Computed values

According to r2SCAN+rVV10, rhombohedral dibismuth tritelluride has a fraction of the positive contribution to thermal expansion canceled by modes with negative Grüneisen parameters at 300 K (r2SCAN) of 1 %.

According to DFT-r2SCAN, GaMnCrNbC2 in P-6m2, no. 187 has a lowest Γ-point optical vibrational wavenumber of 61 cm⁻¹ and a maximum phonon frequency ω_max at the Gamma point (no NAC) of 639 cm⁻¹.

At the DFT-r2SCAN level, the (001) surface of Fe5Ta3O15 in C2/c (remark: may be polar) shows a surface energy of 0.67 J m⁻².

At the DFT-r2SCAN level, Ti4RuGe in Cmmm shows a total magnetic moment per atom of 0.00 Bohr magnetons per atom.

At the DFT-r2SCAN level, the (100) PtZr4Si4 surface in P2_1/c, no. 14 shows a surface energy of 1.65 J m⁻².

According to r2SCAN+rVV10, Ga3SbAs2 in Cc, no. 9 has an average volume per atom of 24.4 Å³/atom.

According to DFT-r2SCAN, rock-salt scandium(III) nitride in Fm-3m, no. 225 has a ΔHf of -2.18 eV/atom. In experiments on ScN (Fm-3m), the formation enthalpy is -1.474 eV/atom (single crystal, 298 K).

According to r2SCAN+rVV10, Al2TeS5 in P1, no. 1 has an average volume per atom of 24.1 Å³/atom.

According to DFT-r2SCAN, the (123) ZnCs2Ge4S10 surface in I-4, no. 82 (remark: perhaps lowered by a distortion) has a surface energy of 0.25 J m⁻².

At the PBEsol+DMFT at 600 K, paramagnetic level, TiCr2ZnN2 in P6_3/mmc, no. 194 (double counting: following, bands: pbesol, kelvin: 600) shows a DMFT spectral gap in the paramagnetic state of 0.0 eV.

According to DFT-r2SCAN, Co9Si4B2 in I-42m has a total magnetic moment per atom of 0.42 Bohr magnetons per atom.

At the DFT-r2SCAN level, Co2N in Pnnm shows a total magnetic moment per atom of 0.00 Bohr magnetons per atom.

At the DFT-r2SCAN level, Sn4Ti2Pa2O13 in P1, no. 1 shows a shear modulus G of 37 GPa and an E-modulus of 96 GPa.

At the DFT-r2SCAN level, NbMnGe in P-62m shows a ΔHf of -0.43 eV/atom.

At the DFT-r2SCAN level, SnMnZr in P4/nmm, no. 129 shows a ρ of 7.17 g/cc, an E_coh of 4.46 eV/atom and a DOS at EF of 0.488 per eV per atom.

According to a test of r2SCAN's magnetic order (no splitting calculated), manganese monoselenide in P6_3mc, no. 186 (remark: not an altermagnet) has a HSE06-calculated average altermagnetic (AM) splitting of opposite-spin bands of 0.000 eV.